TiO2 anatase, single-domain C2/m phase at 0 K, (101) thin film with -2% in-plane biaxial strain, axes as in undistorted anatase, strain held fixed by DFT-LDA (remark: the same calculation in r2SCAN+rVV10 missed its lab check) → effective out-of-plane k value over ±1 MV/cm 58.2, out-of-plane induced polarization at 1 MV/cm 5.07 μC cm⁻², ESD (1 MV/cm, field normal to film) 2.53 J/cm³
perovskite modification of SrTiO3, (111) film clamped to the lattice of LaNiO3, space group C2/m, pseudocubic axes a ≤ b ≤ c, single domain at 0 K and fixed strain by GGA-PBEsol (remark: the same calculation in r2SCAN+rVV10 missed its lab check; omits the quantum motion that keeps real SrTiO3 non-polar) → effective out-of-plane k value over ±1 MV/cm 240, out-of-plane induced polarization at 1 MV/cm 21.20 μC cm⁻², ESD (1 MV/cm, field normal to film) 7.52 J/cm³